{"formula": "rearranged form of amorphous InGaZnO4 with OH, after adsorbing 1.7 HCl per nm²", "case": "removal of one surface atom as ZnCl2(g), 1.16 nm² cell", "xc": "RPBE//r2SCAN+rVV10", "remark": "not checked against measurements; a rebuilt layer, which a real surface needn't reach; an upper bound; one patch of a glass that a learned potential made", "energy cost of removal at the easiest site found, with any ligands abstracted from the surface [eV]": 2.73}
{"formula": "amorphous SiO2 with 2.1 OSiMe3 and 2.1 OH per nm²", "case": "recoil ejection of CH3 from the surface, kick along the outward normal to the group CH3 as a whole, which has 1 C-Si bond to the surface and whose C lies 0.92 Å below the highest atom, 1.45 nm² cell at 0 K", "xc": "r2SCAN", "remark": "not checked against measurements; a learned potential made the glass", "unrelaxed removal energy of neutral CH3 (all atoms fixed) [eV]": 4.29}